Compound & Symmetry & Functional & Magnetization M [Bohr magnetons per atom] \\
\hline
Co1 Si1 & P4/mmm & LDA (VWN) & 0.14 \\